Simulation summary

wurtzite AlN in P63mc, interstitial H next to interstitial H, charge -1, spin 1/2, about C3v symmetry, nucleus: N with 4 Al at 1.84 to 1.92 Å, 2.14 Å from the atom with the most spin, mean of 3 alike | r2SCAN on HSE06 geometries (remark: this charge is never the stable one) | e²Qq/h (¹⁴N) -0.52 MHz | net unpaired spin inside the atomic Voronoi polyhedron 0.089 electrons
β-Si3N4 in P63/m, Si-on-N antisite defect (Si_N), charge +2, spin 1/2, on the N site with 3 Si at a mean 1.73 Å, about C1 symmetry, nucleus: N with 3 Si at 1.71 to 1.74 Å, 2.97 Å from the atom with the most spin | r2SCAN on HSE06 geometries | e²Qq/h (¹⁴N) -1.67 MHz | net unpaired spin inside the atomic Voronoi polyhedron 0.077 electrons
wurtzite GaN in P63mc, interstitial Co, charge +2, spin 3/2, about C3v symmetry, nucleus: N with 4 Ga at 2.00 to 2.09 Å and 1 Co at 2.04 Å, 2.04 Å from the atom with the most spin, mean of 3 alike | PBEsol on HSE06 geometries (remark: the sign means little, as η is near 1) | e²Qq/h (¹⁴N) -0.67 MHz